1. rhombohedral LaYPSe (space group R3m): r2SCAN+rVV10 G 49.2 GPa, Young's modulus 123 GPa, Poisson's ratio σ 0.25, theoretical density 5.51 g/cm3, bulk modulus 81.9 GPa, universal anisotropy index A^U 1.1